Calculated properties

Crystal, Symmetry, System, Method, Remark, Result, lab value
Fe2O3, #61, -, r2SCAN+U, -, total magnetic moment per atom 0.0 μ_B/atom, "Fe2O3 (γ, Fd-3m): saturation moment per atom = 0.46 μB (extrapolated to 0 K)"
GdV2B6, #71, -, PBE, -, largest local moment 6.89 μB; saturation magnetisation μ_0M_s 0.89 T; unsigned degree of spin polarisation at EF 25 %; energy of the lowest non-ferromagnetic order relative to the ferromagnetic state 3 meV per magnetic atom, -
YPdZnSi2, #119, -, r2SCAN, -, bulk modulus 124 GPa, -
EuRh2P2, #139, -, r2SCAN, -, formation energy -1.1 eV atom⁻¹, -
Li7Ni2Cl11, #12, -, r2SCAN+U, -, density 2.44 g/cm3, -
Cr2SnO6, P42/mnm, -, PBE, -, largest local moment 1.72 μB; saturation magnetisation μ_0M_s 0.49 T; unsigned degree of spin polarisation at EF 100 %; energy of the lowest non-ferromagnetic order relative to the ferromagnetic state 36 meV per magnetic atom, -
AcCoO3, #221, -, r2SCAN+U, -, volume 12 Å³/atom, -
LuMn4Si2, #136, -, r2SCAN, -, density 6.95 g/cm3; energy relative to competing phases -14 meV per atom; atomisation energy per atom 4.25 eV atom⁻¹; density of states at the Fermi energy 0.49 per eV per atom, -
Na3ScCl6, P42/mmc, -, r2SCAN+rVV10, -, formation energy -2.2 eV atom⁻¹, -
CrRuO4, #65, -, r2SCAN, -, density 5.98 g/cm3; energy relative to competing phases 7 meV per atom; atomisation energy per atom 5.21 eV atom⁻¹; density of states at the Fermi energy 0.33 per eV per atom, -
Ta2W2Ni, #139, -, PBE, -, volume 16 Å³/atom, -
KLaGeS4, #4, -, PBE, -, calculated smallest direct gap 2.44 eV, band gap = 3.4 eV (monoclinic)
NaLiBaZnAs2, #12, non-spin-polarized, PBE, -, formation energy -0.7 eV atom⁻¹, -
Na2NiPdF6, #14, -, PBE, -, largest local moment 1.48 μB; saturation magnetisation μ_0M_s 0.00 T, -
Hg3TiS2F6, #164, -, r2SCAN+rVV10, -, formation energy -2.1 eV atom⁻¹, -
NiAs-type CuSn, -, -, r2SCAN+rVV10, -, formation energy 0.0 eV atom⁻¹, -
PaTaO5, #15, -, r2SCAN+rVV10, -, total magnetic moment per atom 0.0 μ_B/atom, -
LuOF, P-3m1, no spin, HSE06+D3, -, calculated smallest direct gap 6.67 eV; density 9.29 g/cm3, -
Cs2AgGaF6, #225, -, r2SCAN, -, formation energy -2.7 eV atom⁻¹, -
ScTaGa, P4/nmm, -, PBE, -, density 8.36 g/cm3; energy relative to competing phases 23 meV per atom; atomisation energy per atom 5.34 eV atom⁻¹; density of states at the Fermi energy 0.47 per eV per atom, -
CuVF8, #13, -, r2SCAN+U, the magnetic order is undecided, largest local moment 1.20 μB; saturation magnetisation μ_0M_s 0.19 T; energy of the lowest non-ferromagnetic order relative to the ferromagnetic state 0.0 meV per magnetic atom, -
KAsO3, Pbcn, "gap: G0W0, wavelength: 589, thickness: 500", G₀W₀@r2SCAN, -, calculated G0W0 band gap used for the scissor correction of the spectrum 6.82 eV, -
Hg3CoO2F6, #166, -, r2SCAN+rVV10, -, formation energy -1.5 eV atom⁻¹, -
LiPbCuO4, #74, -, HSE06, -, calculated smallest direct gap 2.08 eV, -
GdO(OH), Pca21, -, r2SCAN+rVV10, -, largest local moment 6.85 μB; saturation magnetisation μ_0M_s 0.00 T; energy of the lowest non-ferromagnetic order relative to the ferromagnetic state -3 meV per magnetic atom, -
USbS, I4/mmm, -, r2SCAN+rVV10, -, volume 24 Å³/atom, -
RaNbF6, R-3m, -, r2SCAN, -, formation energy -3.6 eV atom⁻¹, -
Mn6Fe3Ga, #109, -, r2SCAN, -, largest local moment 3.76 μB; saturation magnetisation μ_0M_s 0.00 T; unsigned degree of spin polarisation at EF 0.0 %; energy of the lowest non-ferromagnetic order relative to the ferromagnetic state -132 meV per magnetic atom, -
SrAlO(BO3), P-6, -, r2SCAN, -, formation energy -3.1 eV atom⁻¹, -
VRuRhZn, #129, -, "r2SCAN, fully quasi-harmonic", -, fully quasi-harmonic mean linear thermal expansivity at room temperature computed with r2SCAN 8.3 ppm/K, -
Si2H4Cl3, #1, -, r2SCAN+D4, -, formation energy -0.5 eV atom⁻¹, -
D022 Pd3Tl, -, -, r2SCAN, -, formation energy -0.2 eV atom⁻¹, -